crystal & space group & system & method & remark & vacuum work function [eV] \\
\hline
CoSc2SiGe & C2/m & (010) slab, 7.8 Å thin film & DFT (r2SCAN) & - & 4.12 \\
In-Ga-Sn compound InGa2Sn & P4/nmm & (100) slab, 7.4 Å thin film & TM & - & 3.99 \\
Y-Sc-Ni compound YSc2Ni3 & - & slab cut parallel to the (110) plane, thickness ~9 Å, Hf replacing the outermost Sc atoms & hybrid DFT (HSE06) & - & 3.39 \\
Ca-La-Pd compound CaLa2Pd & Pnma & (110) slab, 9.0 Å thin film & r2SCAN-L & - & 2.72 \\
La-Pt-Ga compound LaPtGa2 & Cmcm & (001) slab, 8.6 Å thin film & mTASK & - & 3.33 \\
Cr-Cu-Al compound CrCuAl & P4/nmm & (110) slab, 8.3 Å thin film & HSE12s & - & 4.97 \\
MgIrZn2 & I-4m2 & (100) surface, 7.5 Å film & DFT (PBEsol) & - & 4.07 \\
Cr-Pd compound Cr3Pd2 & I4/mmm & (110) slab, 5.9 Å thin film & DFT (r2SCAN) & doubtful: the cells may be in different spin or electronic states, so their differences needn't come from the stated change & 4.67 \\
BaZn2AlSn & I4mm & (100) surface, 11.5 Å film & rev-vdW-DF2 & - & 3.70 \\
iridium palladium arsenide (IrPd3As8) & R-3 & (0001) slab, 10.4 Å thin film & DFT (r2SCAN) & - & 4.88 \\
ordered NbW0.5Mo0.5 & Fm-3m & (110) slab, 9.0 Å thin film & DFT (PBEsol) & - & 4.60 \\
titanium cobalt nickel silicide (Ti2CoNiSi2) & Pmc21 & (010) slab, 20.7 Å thin film & HISS & - & 3.62 \\
Y-Sc-In compound Y3ScIn4 & P4/mmm & (110) slab, 10.3 Å thin film & DFT (r2SCAN) & - & 3.63 \\
Rh-Ni-Al compound Rh3NiAl6 & P3m1 & (11-20) slab, 8.2 Å thin film & DFT (r2SCAN) & - & 4.68 \\
HfTaS2Se2 & C2/m & sheet, 1 layer & MS0 & doubtful & 5.07 \\
Ga2Mg2S2Se3 & - & point defect Cl_S in a sheet, dopant: Cl, 12.5% & DFT (PBEsol) & doubtful: the k-mesh, or the interpolation on it, may be too coarse & 3.81 \\
MgLaZnIn2 & I-4m2 & (100) surface, 4.5 Å film & DFT (r2SCAN) & - & 3.59 \\
ordered Mg0.5Zn0.5Sc & P4mm & (110) slab, 4.4 Å thin film & r2SCAN-L & - & 3.24 \\
vanadium tin oxide (VSnO2) & R-3m & (11-20) slab, 4.6 Å thin film & HSE03 & doubtful: this k-mesh is coarse for a metal & 4.02 \\
Zr4NS & I41md & (110) surface, 8.4 Å film & DFT (PBEsol) & - & 3.15 \\
hafnium niobium sulfide (Hf4NbS10) & C2/m & nanosheet, 1L nanosheet & r2SCAN+D3(BJ) & - & 5.47 \\
niobium silicide (Nb2Si) & I4/mcm & (101) slab, 7.8 Å thin film & TASK & - & 3.32 \\
ordered Zr0.8Ti0.2C & I4/mmm & (001) slab, 11.5 Å thin film & hybrid DFT (HSE06) & - & 4.20 \\
Sr-Ca-Pd compound SrCa2Pd2 & P4/mbm & (100) slab, 7.9 Å thin film & DFT (r2SCAN) & - & 2.43 \\